[LDA on r2SCAN+rVV10 geometries] a free-standing (100) film of 6 cation layers cut from monoclinic (P21/c) HfO2, at +1.5% biaxial strain, bare (remark: not checked against measurements): surface formation energy (mean of both faces, relative to the equally strained crystal) = 2.0 J/m^2, energy relative to the unstrained bulk monoclinic (P21/c) phase = 611.7 meV per cation, energy of the bulk counterpart under the same strain above the strain-free bulk P21/c phase = 37.4 meV per cation, absolute vacuum-level difference between the two surfaces = 0.00 eV
[r2SCAN on r2SCAN+rVV10 geometries] m-ZrO2 (-101) slab in vacuum (P21/c, 8 cation layers), 35 Å² surface cell, 2 H2O added to each of the top and bottom faces (remark: the same calculation in r2SCAN+rVV10 missed its lab check): surface formation energy (mean of both faces, relative to the crystal and free H2O at 0 K) = 0.1 J/m^2, mean H2O uptake energy per molecule, relative to the adsorbate-free film (negative if downhill) = -1.492 eV
[r2SCAN on r2SCAN+rVV10 geometries] a free-standing (112) film of 8 cation layers cut from tetragonal (P42/nmc) Hf0.5Zr0.5O2, indexed on a 3.6 × 3.6 × 5.2 Å cell, Hf and Zr in alternate planes, at -1.5% biaxial strain, bare (remark: not checked against measurements): surface formation energy (mean of both faces, relative to the equally strained crystal) = 1.7 J/m^2, energy relative to the unstrained bulk monoclinic (P21/c) phase = 602.8 meV per cation, energy of the bulk counterpart under the same strain above the strain-free bulk P21/c phase = 133.3 meV per cation, absolute vacuum-level difference between the two surfaces = 0.06 eV